Calculated properties

formula; symmetry; theory; volumetric mass density [g/cm^3]; decomposition energy (negative if stable) [meV per atom]; cohesive energy E_c [eV atom⁻¹]; DOS at the Fermi level [per eV per atom]
LiPt3B; P-62m; DFT (PBE); 14.25; -85; 5.41; 0.34